crystal, space group, system, functional, remark, surface energy σ [J/m^2]
intermetallic RhPt₄(101̄1) surface, R3̄m, 4.8 Å film, r2SCAN meta-GGA, -, 2.0
BaMgO2, Pnma, "(010) surface, 5.2 Å film", r2SCAN meta-GGA, doubtful: it includes the strain energy of another functional's geometry, 1.3
barium platinum boride (BaPt₄B₄), I4/m, "(001) facet, 5.3 Å film", r2SCAN meta-GGA, -, 1.3
Sr2PdIn2Sn4, I4/mmm, "(101) surface, 5.7 Å film", vdW-DF-C09, doubtful: it includes the strain energy of another functional's geometry, 0.7
strontium gallium silicide (SrGaSi), P6̄m2, "(112̄0) facet, 22.9 Å film", r2SCAN+rVV10, -, 1.0
intermetallic W₂Pt₃Pd(110) surface, Pmm2, 4.5 Å film, DFT (PBEsol), -, 2.2
manganese germanide (Mn₃Ge), P6₃/mmc, "(0001) facet, 8.2 Å film", r2SCAN meta-GGA, doubtful: it includes the strain energy of another functional's geometry, 1.6
Pd4Au4Bi, I4/mmm, "(110) surface, 12.3 Å film", vdW-DF-C09, doubtful: it includes the strain energy of another functional's geometry, 1.7
zirconium copper arsenide (Zr₆CuAs₂), P6̄2m, "(101̄0) facet, 19.2 Å film", DFT (PBEsol), -, 1.8
TlHClBr, Cm, "(010) surface, 12.5 Å film", HSE06 hybrid DFT, doubtful: it includes the strain energy of another functional's geometry, 0.0
intermetallic Ag₈Sn₃(100) surface, C2/m, 9.1 Å film, DFT (PBEsol), -, 0.9
intermetallic Zr₃Fe₂Rh(110) surface, P4/mmm, 9.0 Å film, SevenNet-l3i5 (machine-learned potential), -, 1.5
ZnV₄GeC₂(112̄0) surface, P6̄m2, 7.3 Å film, r2SCAN meta-GGA, -, 2.6
intermetallic ZrNbMn₄(101̄0) surface, P3̄m1, 8.3 Å film, r2SCAN meta-GGA, -, 1.8
intermetallic SrLaAu₃(001) surface, Cmcm, 4.6 Å film, r2SCAN+rVV10, doubtful: it includes the strain energy of another functional's geometry, 1.0
intermetallic SrMg₂Rh(001) surface, Cmcm, 8.0 Å film, SOGGA, -, 0.9
TiCu2Ga, Fm-3m, "(110) surface, 8.4 Å film", mBEEF, doubtful: it includes the strain energy of another functional's geometry, 1.7
Mn(0001) surface, P6₃/mmc, 9.9 Å film, PET-MAD-S 1.6 (machine-learned potential), -, 3.1
intermetallic PtAg(101̄1) surface, R3̄m, 4.8 Å film, r2SCAN meta-GGA, -, 1.5
Ga₃NP₂(010) surface, Imm2, 21.9 Å film, DFT (PBEsol), -, 0.9
B5PAs2Sb2, Imm2, "(010) surface, 6.9 Å film", vdW-DF2, doubtful: it includes the strain energy of another functional's geometry, 1.0
magnesium cadmium telluride (Mg₂Cd₃Te₅), C2, "(100) facet, 15.3 Å film", DFT (PBEsol), -, 0.5
FeB, Cmcm, "(100) surface, 8.5 Å film", DFT (PBEsol), -, 3.6
barium nickel nitride (Ba₂NiN₂), I4/mmm, "(001) facet, 12.6 Å film", HSE06 hybrid DFT, -, 0.5